{"formula": "polar orthorhombic HfO₂", "sg": "Pca2₁, orthorhombic", "case": "Y_Hf, charge 0, spin 1/2, about C1 symmetry, nucleus: Hf with 7 O at 2.02 to 2.22 Å, 2.2 Å from the atom with the most spin", "xc": "r²SCAN on HSE06 geometries", "remark": "a lower, rearranged state exists; the defect's images may have set the spin's place; the electron may be partly the host's own", "∫(ρ↑ − ρ↓) dV over the atom's Voronoi cell [electrons]": -0.016}
{"formula": "4H-SiC", "sg": "P63mc", "case": "Pd on Si's site, 4H polytype, charge -2, spin 1, on the hexagonal site of Si, about C3v symmetry, nucleus: Si with 4 C at 1.83 to 1.90 Å, 3.07 Å from the atom with the most spin, mean of 6 alike", "xc": "HSE06", "remark": "the ground state is unsure", "∫(ρ↑ − ρ↓) dV over the atom's Voronoi cell [electrons]": 0.024, "site-projected net spin of p character (PAW sphere) [electrons]": -0.002, "atomic d spin population ρd (PAW sphere) [electrons]": 0.010}
{"formula": "Si-I", "case": "S_Si–In_Si center, charge 0, spin 1/2, about C3v symmetry, nucleus: Si with 4 Si at 2.35 to 2.36 Å, 3.86 Å from the atom with the most spin, mean of 3 alike", "xc": "PBEsol on HSE06 geometries", "remark": "probably depends on the cell's size", "∫(ρ↑ − ρ↓) dV over the atom's Voronoi cell [electrons]": 0.009}